First-principles data

Calculations on V3Mo3Al2C4 (P-3m1) with r2SCAN meta-GGA yield an E_form of -0.3 eV/atom. Calculations on SrPbC4N4S4 (C2) with optB88-vdW (remark: doubtful: it includes the strain energy of another functional's geometry) yield an E_form of -0.3 eV/atom. With DFT-LDA, we obtain for CsLuO2 (P63/mmc) (remark: doubtful: it includes the strain energy of another functional's geometry) an E_form of -2.9 eV/atom. Calculations on W3VC2Si2 (P3m1) with PBEsol+SOC (remark: doubtful: it includes the strain energy of another functional's geometry) yield an E_form of -0.1 eV/atom.